(101)-oriented alpha-cristobalite SiO₂ with a silanol number of 4.9 OH/nm2 (all single silanols), reaction O-SiH2(NEt2)* + H2 → O-SiH3* + HNEt2 (co-reactant's ligand exchange; following O-H* + SiH2(NEt2)2 → O-SiH2(NEt2)* + HNEt2; the grafted Si is bonded to one O of the surface), 1.63 nm² cell | HSE06-D3(BJ)//r2SCAN+rVV10 (remark: r2SCAN+rVV10 missed its lab check on barriers; a lower path may exist) | barrier height ΔE‡ referenced to the adsorbed reactant state 1.80 eV | energy of the transition state with respect to the infinitely separated reactants 1.73 eV | transition-state energy relative to the adsorbed products 1.46 eV | overall ΔE‡ including the desorption step (greatest rise from any state to any that follows it) 1.80 eV